DFT results

[HSE06] t-hafnium(IV) oxide, Au on the Hf site (Au(Hf)) (remark: this charge state isn't settled): shortest Au–O separation, defect charge -3 = 2.40 Å, off-center distance of the Au dopant, charge state -3 = 0.02 Å
[r²SCAN] cubic Y2O3 in Ia-3, interstitial Au: shortest Au–O separation, defect charge +4 = 2.06 Å, shortest Au–O separation, defect charge +1 = 2.02 Å